DFT results

1. a single Ag adatom on Mo(100): GGA-PBEsol nearest-neighbor Mo distance at the lowest-energy site 2.82 Å, vertical adatom height in the most favourable adsorption site, referenced to the clean surface's outermost atom 1.79 Å, Bader charge at the preferred adsorption site -0.40 e, Hirshfeld spin moment (absolute value) of the adsorbed atom at its global-minimum adsorption site 0.00 μ_B